Simulation summary

[r²SCAN+rVV10] unsupported 6-cation-layer HfO2 (100) slab cleaved from the monoclinic P21/c phase, uncovered surfaces, 1×2 periodic cell (remark: not checked against measurements; the k-mesh can miss a band edge): electron affinity (from the bulk band edge, mean of both faces) = 3.38 eV
[r²SCAN+rVV10] free-standing (001) slab of polar orthorhombic (Pca21) Hf0.5Zr0.5O2 with 6 cation layers, c-axis polarization, plane-by-plane Hf/Zr alternation, 1×2 surface supercell, 1 extra O²⁻ on the positive surface and as many missing from the negative surface per 53 Å² (remark: not checked against measurements; it may have no barrier to the lower form; only metastable; the k-mesh can miss a band edge): electron affinity (from the bulk band edge, polarization's positive face) = 2.93 eV, electron affinity (from the bulk band edge, polarization's negative face) = 3.56 eV
[r²SCAN+rVV10] a free-standing (111) film of 5 cation layers cut from polar orthorhombic (Pca21) ZrO2, polar axis c, with 1 × (F⁻ added on the positive face and H⁺ added on the negative face) per 46 Å² cell (remark: not checked against measurements; sensitive to the arrangement of H; the k-mesh can miss a band edge): electron affinity (from the bulk band edge, polarization's positive face) = 3.20 eV, electron affinity (from the bulk band edge, polarization's negative face) = 2.07 eV